DFT results

At the DFT (r2SCAN) level, a Zn atom (bonded to 4 O; 3.35 Å from the defect) at interstitial H (charge -1; as a hydroxyl; nearest metals Ga at 2.4 Å, Zn at 2.7 Å, Ga at 2.8 Å, Ga at 3.0 Å and Ga at 3.0 Å) in non-crystalline Ga-Zn oxide of metal composition Ga:Zn = 2:1 (remark: such values missed their lab check; a learned potential made the glass; metals trap two of the electrons; the sign means little, as η is near 1) shows a zinc-67 quadrupolar coupling C_Q of 16.5 MHz and an asymmetry parameter of the nuclear quadrupole interaction of 0.93.
At the HSE06 on r2SCAN geometries level, a Zn atom (bonded to 4 O; 2.60 Å from the defect) at interstitial H (charge -1; as a hydroxyl; nearest metals Zn at 2.3 Å, Zn at 2.5 Å, Zn at 2.5 Å, Zn at 2.6 Å and Ga at 2.9 Å) in non-crystalline In–Ga–Zn oxide with [In]:[Ga]:[Zn] = 1:1:4 (remark: such values missed their lab check; a learned potential made the glass; it may ionize in a larger cell; metals trap two of the electrons, and in HSE06 such forms are almost never as stable as charge +1; includes a lasting rearrangement of the glass) shows a zinc-67 quadrupolar coupling C_Q of -16.9 MHz.
At the r2SCAN with semicore states level, a Zn atom (bonded to 4 O at 1.87 to 2.12 Å) in non-crystalline Ga-Zn oxide of metal composition Ga:Zn = 1:5 (defect-free quenched configuration #7) (remark: such values missed their lab check; a learned potential made the glass) shows a zinc-67 quadrupolar coupling C_Q of 25.3 MHz.
According to DFT (r2SCAN), a Zn atom (bonded to 4 O; 3.85 Å from the defect) at interstitial H (charge -1; as a hydroxyl; nearest metals Zn at 2.5 Å, In at 2.5 Å, Zn at 2.5 Å, In at 2.9 Å and Zn at 3.1 Å) in non-crystalline In-Zn oxide of metal composition In:Zn = 2:1 (remark: such values missed their lab check; a learned potential made the glass; it may ionize in a larger cell; metals trap two of the electrons, and in HSE06 such forms are almost never as stable as charge +1) has a zinc-67 quadrupolar coupling C_Q of 34.9 MHz and an asymmetry parameter of the nuclear quadrupole interaction of 0.34.
At the DFT (r2SCAN) level, a Zn atom (bonded to 4 O; 3.70 Å from the defect) at an O vacancy holding one H (charge -1; as H on metal; the missing O was bonded to 2 In and 2 Zn; nearest metals Zn at 1.8 Å, Zn at 2.0 Å, In at 2.3 Å, In at 2.7 Å and Zn at 3.4 Å) in non-crystalline In-Zn oxide of metal composition In:Zn = 1:5 (remark: such values missed their lab check; a learned potential made the glass; it may ionize in a larger cell; metals trap two of the electrons, and in HSE06 such forms are almost never as stable as charge +1; the sign means little, as η is near 1) shows a zinc-67 quadrupolar coupling C_Q of -20.3 MHz and an asymmetry parameter of the nuclear quadrupole interaction of 0.90.
At the HSE06 on r2SCAN geometries level, a Zn atom (bonded to 4 O; 2.63 Å from the defect) at an O vacancy holding two H (charge +2; as one H on metal and a hydroxyl; the missing O was bonded to 1 In and 3 Zn; nearest metals Zn at 1.9 Å, Zn at 2.0 Å, In at 2.2 Å, Zn at 2.2 Å and Zn at 2.8 Å) in non-crystalline In-Zn oxide of metal composition In:Zn = 1:2 (remark: such values missed their lab check; a learned potential made the glass; the sign means little, as η is near 1) shows a zinc-67 quadrupolar coupling C_Q of -16.2 MHz.
According to DFT (r2SCAN), a Zn atom (bonded to 3 O; 2.86 Å from the defect) at interstitial H (charge -1; as H on metal; nearest metals Ga at 1.6 Å, Ga at 2.6 Å, Ga at 2.7 Å, Ga at 2.8 Å and Zn at 2.9 Å) in non-crystalline Ga-Zn oxide of metal composition Ga:Zn = 5:1 (remark: such values missed their lab check; a learned potential made the glass; usually not the lowest form at this charge) has a zinc-67 quadrupolar coupling C_Q of 52.0 MHz and an asymmetry parameter of the nuclear quadrupole interaction of 0.43.
According to HSE06 on r2SCAN geometries, a Zn atom (bonded to 4 O; 2.84 Å from the defect) at interstitial H (charge -1; as H on metal; nearest metals Zn at 1.7 Å, In at 1.8 Å, Zn at 2.7 Å, Zn at 2.8 Å and Zn at 3.0 Å) in non-crystalline In–Ga–Zn oxide with [In]:[Ga]:[Zn] = 2:1:3 (remark: such values missed their lab check; a learned potential made the glass; usually not the lowest form at this charge; includes a lasting rearrangement of the glass) has a zinc-67 quadrupolar coupling C_Q of 24.7 MHz.
At the DFT (r2SCAN) level, a Zn atom (bonded to 4 O; 3.51 Å from the defect) at interstitial H (charge -1; as H on metal; nearest metals Zn at 1.7 Å, Zn at 1.7 Å, Ga at 3.1 Å, Ga at 3.2 Å and Ga at 3.4 Å) in non-crystalline Ga-Zn oxide of metal composition Ga:Zn = 1:1 (remark: such values missed their lab check; a learned potential made the glass; usually not the lowest form at this charge) shows a zinc-67 quadrupolar coupling C_Q of 23.4 MHz and an asymmetry parameter of the nuclear quadrupole interaction of 0.73.
At the HSE06 on r2SCAN geometries level, a Zn atom (bonded to 3 O; 3.16 Å from the defect) at an O vacancy with one H 3.5 Å away (charge -1; as H on metal; the missing O was bonded to 3 In and 1 Zn; the metals nearest to the vacant site are Zn at 1.5 Å, Zn at 1.7 Å, Zn at 1.8 Å, Zn at 2.4 Å and Zn at 3.2 Å) in InGaZnO₄ with an amorphous structure (remark: such values missed their lab check; a learned potential made the glass; metals trap two of the electrons, and in HSE06 such forms are almost never as stable as charge +1; includes a lasting rearrangement of the glass) shows a zinc-67 quadrupolar coupling C_Q of 51.1 MHz.
At the DFT (r2SCAN) level, a Zn atom (bonded to 4 O; 3.97 Å from the defect) at an O vacancy holding one H (charge -1; as H on metal; the missing O was bonded to 1 In, 2 Ga and 1 Zn; nearest metals Zn at 1.6 Å, Ga at 2.0 Å, Ga at 2.1 Å, In at 2.5 Å and Ga at 2.9 Å) in non-crystalline In–Ga–Zn oxide with [In]:[Ga]:[Zn] = 2:3:1 (remark: such values missed their lab check; a learned potential made the glass; it may ionize in a larger cell; metals trap two of the electrons, and in HSE06 such forms are almost never as stable as charge +1) shows a zinc-67 quadrupolar coupling C_Q of 25.5 MHz and an asymmetry parameter of the nuclear quadrupole interaction of 0.38.
According to DFT (r2SCAN), a Zn atom (bonded to 4 O; 3.74 Å from the defect) at an O vacancy holding one H (charge +1; as H on metal; the missing O was bonded to 2 Ga and 1 Zn; nearest metals Zn at 1.9 Å, Ga at 2.0 Å, Ga at 2.4 Å, Zn at 3.2 Å and Ga at 3.3 Å) in non-crystalline Ga-Zn oxide of metal composition Ga:Zn = 1:2 (remark: such values missed their lab check; a learned potential made the glass) has a zinc-67 quadrupolar coupling C_Q of 31.5 MHz and an asymmetry parameter of the nuclear quadrupole interaction of 0.40.
According to r2SCAN with semicore states, a Zn atom (bonded to 4 O at 1.97 to 2.01 Å) in amorphous In-Ga-Zn oxide (In:Ga:Zn = 5:1:6) (defect-free, quenched sample 6) (remark: such values missed their lab check; a learned potential made the glass) has a zinc-67 quadrupolar coupling C_Q of 16.2 MHz.
At the HSE06 on r2SCAN geometries level, a Zn atom (bonded to 3 O and 1 H; to 5 O without the defect; 1.82 Å from the defect) at an O vacancy with one H 2.2 Å away (charge -1; as H on metal; the missing O was bonded to 1 In, 1 Ga and 2 Zn; the metals nearest to the vacant site are Zn at 1.4 Å, Ga at 1.5 Å, Zn at 2.0 Å, In at 2.4 Å and Zn at 3.4 Å) in amorphous In-Ga-Zn oxide (In:Ga:Zn = 4:2:3) (remark: such values missed their lab check; a learned potential made the glass; it may ionize in a larger cell; metals trap two of the electrons, and in HSE06 such forms are almost never as stable as charge +1; the sign means little, as η is near 1) shows a zinc-67 quadrupolar coupling C_Q of 15.4 MHz.
At the r2SCAN with semicore states level, a Zn atom (bonded to 5 O at 2.02 to 2.14 Å) in non-crystalline In–Ga–Zn oxide with [In]:[Ga]:[Zn] = 1:4:1 (defect-free quenched configuration #5) (remark: such values missed their lab check; a learned potential made the glass) shows a zinc-67 quadrupolar coupling C_Q of 18.8 MHz.
According to r2SCAN with semicore states, a Zn atom (bonded to 5 O at 1.95 to 2.46 Å) in amorphous In-Ga-Zn oxide (In:Ga:Zn = 2:1:2) (defect-free, quenched sample 7) (remark: such values missed their lab check; a learned potential made the glass) has a zinc-67 quadrupolar coupling C_Q of 23.9 MHz.
According to DFT (r2SCAN), a Zn atom (bonded to 4 O; 2.41 Å from the defect) at an O vacancy with one H 3.4 Å away (charge -1; as H on metal; the missing O was bonded to 3 In and 1 Zn; the metals nearest to the vacant site are Zn at 1.6 Å, In at 1.9 Å, In at 1.9 Å, In at 2.8 Å and In at 3.4 Å) in amorphous In-Zn oxide (In:Zn = 1:1) (remark: such values missed their lab check; a learned potential made the glass; it may ionize in a larger cell; metals trap two of the electrons, and in HSE06 such forms are almost never as stable as charge +1) has a zinc-67 quadrupolar coupling C_Q of -18.9 MHz and an asymmetry parameter of the nuclear quadrupole interaction of 0.39.
At the LAK on r2SCAN geometries level, a Zn atom (bonded to 5 O; to 4 O without the defect; 3.68 Å from the defect) at an O vacancy holding one H (charge -1; as H on metal; the missing O was bonded to 1 Ga and 2 Zn; nearest metals Ga at 1.8 Å, Zn at 1.9 Å, Zn at 2.5 Å, Ga at 2.9 Å and Zn at 3.4 Å) in non-crystalline In–Ga–Zn oxide with [In]:[Ga]:[Zn] = 1:3:6 (remark: such values missed their lab check; a learned potential made the glass; it may ionize in a larger cell; metals trap two of the electrons, and in HSE06 such forms are almost never as stable as charge +1) shows a zinc-67 quadrupolar coupling C_Q of 12.7 MHz.
According to LAK on r2SCAN geometries, a Zn atom (bonded to 4 O at 1.94 to 2.05 Å) in non-crystalline In–Ga–Zn oxide with [In]:[Ga]:[Zn] = 4:1:1 (defect-free quenched configuration #7) (remark: such values missed their lab check; a learned potential made the glass) has a zinc-67 quadrupolar coupling C_Q of 15.6 MHz.
At the r2SCAN with semicore states level, a Zn atom (bonded to 5 O at 1.91 to 2.49 Å) in amorphous In-Ga-Zn oxide (In:Ga:Zn = 3:1:1) (defect-free, quenched sample 8) (remark: such values missed their lab check; a learned potential made the glass) shows a zinc-67 quadrupolar coupling C_Q of -19.0 MHz.
At the r2SCAN with semicore states level, a Zn atom (bonded to 4 O at 1.93 to 1.98 Å) in non-crystalline In–Ga–Zn oxide with [In]:[Ga]:[Zn] = 3:2:1 (defect-free quenched configuration #6) (remark: such values missed their lab check; a learned potential made the glass) shows a zinc-67 quadrupolar coupling C_Q of -14.1 MHz.
According to HSE06 on r2SCAN geometries, a Zn atom (bonded to 4 O; 3.15 Å from the defect) at an O vacancy holding one H (charge -1; as H on metal; the missing O was bonded to 1 In, 1 Ga and 1 Zn; nearest metals Zn at 1.5 Å, In at 2.1 Å, Ga at 2.5 Å, Zn at 3.3 Å and Zn at 3.4 Å) in non-crystalline In–Ga–Zn oxide with [In]:[Ga]:[Zn] = 5:1:3 (remark: such values missed their lab check; a learned potential made the glass; it may ionize in a larger cell; metals trap two of the electrons, and in HSE06 such forms are almost never as stable as charge +1) has a zinc-67 quadrupolar coupling C_Q of 21.1 MHz.
According to HSE06 on r2SCAN geometries, a Zn atom (bonded to 3 O; to 4 O without the defect; 3.84 Å from the defect) at an O vacancy (charge 0; the missing O was bonded to 1 In and 2 Ga; nearest metals Ga at 1.6 Å, Ga at 1.6 Å, In at 2.9 Å, Ga at 3.1 Å and Zn at 3.1 Å) in non-crystalline In–Ga–Zn oxide with [In]:[Ga]:[Zn] = 1:2:1 (remark: such values missed their lab check; a learned potential made the glass) has a zinc-67 quadrupolar coupling C_Q of 51.3 MHz.